{"compound": "Pd impurity in the bcc-Mo Σ3(110) twist GB", "system": "most compressed Mo substitutional site, solute coverage 1/0.84 nm⁻²", "method": "DFT-r2SCAN", "remark": "this method missed its lab check", "segregation energy from substitutional solution in bulk molybdenum (negative when the solute is bound) [eV]": 0.03}